compound; case; functional; remark; result
amorphous HfO2 with 6.7 OH per nm²; "reaction [C6H6N]* + GaCl3 → Cl* + [C6H6N]GaCl2 at a full inhibitor layer of aniline (bound by aniline + OH* → C6H6N* + H2O; 4.2 per nm²), less one molecule per cell,, 1.19 nm² cell, gas at 10 Pa"; transition-state theory on r2SCAN+rVV10; "not checked against measurements; from a constrained structure, not a true saddle; in the adsorbed product the ligand only bridges to the surface; one patch of a glass that a learned potential made; with estimated vibrations"; "log10(net TOF / s⁻¹) at 150 °C, without competing reactions 4.2; log10(net TOF / s⁻¹) at 250 °C, without competing reactions 4.1; log10(net TOF / s⁻¹) at 350 °C, without competing reactions 3.7"
pristine TiN(100); "reaction Ru(tmm)(CO)3 → Ru(tmm)(CO)2* + CO* (Ru(tmm)(CO)3 = tricarbonyl(trimethylenemethane)ruthenium) at a full inhibitor layer of pentanenitrile (bound by BuCN → C5H8N* + ½ H2; 2.8 per nm²), 1.78 nm² supercell, gas pressure 10 Pa"; transition-state theory on optB88-vdW//r2SCAN+rVV10; "not checked against measurements; from a constrained structure, not a true saddle; its electronic state is in doubt; with estimated vibrations"; "k_B T² d ln k/dT for the reaction from the adsorbed state at 250 °C 1.47 eV; log k (base 10, k in s⁻¹) for the surface reaction from the adsorbed state at 250 °C -1.1; log10 of the one-way (forward) rate per site in s⁻¹ at 250 °C, with no reverse reaction -6.5"